Computed values

Ir2AgPt3Ni2Al8 [Amm2, no. 38] by PET-OMat-S (machine-learned potential) (remark: doubtful: it relaxed to a cell whose proportions differ from the given one's by over 8%) → E_f -0.7 eV/atom
HfZr3S8 [Cm] by r²SCAN+D3(BJ) → E_f -1.9 eV/atom
LaZnAs2 [P4/nmm, no. 129] by DFT (r2SCAN) → E_f -0.9 eV/atom
Ta2IrCo2 [P4/mbm, no. 127] by DFT (r2SCAN) → E_f -0.3 eV/atom
Hf3TiTe8 [R-3m, no. 166] by HSE06+D3(BJ) (remark: doubtful: it includes the strain energy of another functional's geometry) → E_f -0.9 eV/atom
Ti3Zr2C2N3 [C2/m, no. 12] by vdW-DF-cx (remark: doubtful: it includes the strain energy of another functional's geometry) → E_f -1.7 eV/atom
AlIn3P4 [Cmce, no. 64] by PET-OMat-S (machine-learned potential) → E_f 0.0 eV/atom
InGa5N3PAs2 [Cm, no. 8] by DFT (r2SCAN) → E_f -0.1 eV/atom
Cu4MnTeSe3 [Cm, no. 8] by PET-OMat-S (machine-learned potential) → E_f -0.2 eV/atom
Pd3Au4 [Immm, no. 71] by MACE-MPA-0 (machine-learned potential) → E_f -0.1 eV/atom
MgZnSi2P4 [I-4, no. 82] by DFT-LDA (remark: doubtful: it includes the strain energy of another functional's geometry) → E_f -0.4 eV/atom
SrNiSi3 [I4mm, no. 107] by DFT-LDA (remark: doubtful: it includes the strain energy of another functional's geometry) → E_f -0.6 eV/atom